Task: estimate the PBE result for Mo1 P4 Ta1 V2 (P-6m2) (-3% biaxial strain parallel to (0001), zero out-of-plane strain).
Answer: DOS within ~0.4 eV of EF 0.371 states/eV per atom and ⟨σ∥⟩ (tension positive) -13.20 GPa

Task: estimate the PW91 result for MnP-type nickel monosilicide.
Answer: DOS within ~0.4 eV of EF 0.291 states/eV per atom

Task: estimate the PBEsol result for Ag7 Ca1 Hf1 Hg3 (Pm).
Answer: DOS within ~0.4 eV of EF 0.428 states/eV per atom

Task: estimate the PBEsol result for WMoN2 (Cm).
Answer: DOS within ~0.4 eV of EF 0.388 states/eV per atom

Q: What does PBEsol give for Li1 Sn1 Sr1 (P63/mmc) (+0.5% equibiaxial strain in (0001)) (remark: doubtful)?
A: The DOS within ~0.4 eV of EF is 0.220 states/eV per atom.

Q: What does PBE give for Co1 Ni3 Si4 Ta4 (Pm) (remark: doubtful: the average over energy may be far from the value at the Fermi level itself, and can even change the other way)?
A: The DOS within ~0.4 eV of EF is 0.585 states/eV per atom.

Task: estimate the PBE result for Co1 Fe1 Si4 (P4/mmm).
Answer: DOS within ~0.4 eV of EF 0.602 states/eV per atom and energy relative to the ordered R-3m structure 4.241 meV atom⁻¹

Q: What does LDA give for stannite-type Cu2FeGeSe4?
A: The DOS within ~0.4 eV of EF is 0.429 states/eV per atom and the highest spin moment of any atom is 3.006 Bohr magnetons.

Q: What does optB86b-vdW give for Hf1 O4 V1 (Pmc21)?
A: The DOS within ~0.4 eV of EF is 0.227 states/eV per atom, the spin polarization near EF is 76.10 % and the highest spin moment of any atom is 1.001 Bohr magnetons.

Q: What does r²SCAN give for Ir1 Pt7 Si8 (Pm) (-1.5% equibiaxial strain in (100))?
A: The DOS within ~0.4 eV of EF is 0.220 states/eV per atom, the E_strain is 7.430 meV atom⁻¹ and the ⟨σ∥⟩ (tension positive) is -5.422 GPa.

Task: estimate the r²SCAN result for Nb5MoC3B3 (P3m1) (at 5 GPa).
Answer: DOS within ~0.4 eV of EF 0.410 states/eV per atom

Q: What does PBE give for Pd1 Si4 (Ccce)?
A: The DOS within ~0.4 eV of EF is 0.227 states/eV per atom.

Task: estimate the LAK result for Ni4 Pt1 Si10 (R-3m).
Answer: DOS within ~0.4 eV of EF 0.255 states/eV per atom

Task: estimate the GFN1-xTB (tight binding) result for WNb3S7Se (P3m1) (+1% biaxial strain in the (0001) plane, other dimensions held).
Answer: DOS within ~0.4 eV of EF 0.760 states/eV per atom, E_strain 1.818 meV atom⁻¹ and ⟨σ∥⟩ (tension positive) 1.519 GPa

Q: What does LDA give for Ta2NbCo9 (P-3m1) (at 7.5 GPa)?
A: The DOS within ~0.4 eV of EF is 1.026 states/eV per atom.

Q: What does RPBE give for In1 La2 Ru6 Si3 (Pmm2) (uniaxial strain ε = -3% along [001])?
A: The DOS within ~0.4 eV of EF is 0.831 states/eV per atom.

Q: What does LDA give for Ca1 Pb2 (P63/mmc)?
A: The DOS within ~0.4 eV of EF is 0.456 states/eV per atom and the frequency of the highest optical mode at Γ in the computed cell is 197.8 cm^-1.

Q: What does PBEsol give for Ca2Ir2O5 (Pbam)?
A: The DOS within ~0.4 eV of EF is 0.537 states/eV per atom, the shear modulus (VRH average) is 65.68 GPa, the Young's modulus (Voigt–Reuss–Hill average) is 175.7 GPa, the ν (Hill average) is 0.337, the speed of sound (longitudinal, polycrystalline) is 5.526 km/s and the polycrystalline shear wave velocity is 2.738 km/s.

Task: estimate the LDA result for Sb16 Te3 (R-3m) (+3% equibiaxial strain in (0001)).
Answer: DOS within ~0.4 eV of EF 0.249 states/eV per atom

Task: estimate the PBE result for Ti2TaNi2Al11 (P4mm) (+1% biaxial strain in the (100) plane).
Answer: DOS within ~0.4 eV of EF 0.411 states/eV per atom, E_strain 1.799 meV atom⁻¹ and ⟨σ∥⟩ (tension positive) 2.020 GPa

Task: estimate the r²SCAN+rVV10 result for ordered SnSSe0.5Te0.5 (P3m1) (P3m1-ordered, unlike-pair fraction 40%).
Answer: DOS within ~0.4 eV of EF 0.211 states/eV per atom

Q: What does PBEsol give for N4 Nb1 Ti3 (R-3m) (+1.5% equibiaxial strain in (0001))?
A: The DOS within ~0.4 eV of EF is 0.428 states/eV per atom, the E_strain is 7.112 meV atom⁻¹ and the ⟨σ∥⟩ (tension positive) is 7.729 GPa.

Task: estimate the PBE result for Mg3Cu5O8 (Pm).
Answer: DOS within ~0.4 eV of EF 0.718 states/eV per atom, spin polarization near EF -15.14 % and highest spin moment of any atom 0.387 Bohr magnetons

Task: estimate the PBE result for Al2 C1 N1 Zr4 (P-3m1).
Answer: DOS within ~0.4 eV of EF 0.375 states/eV per atom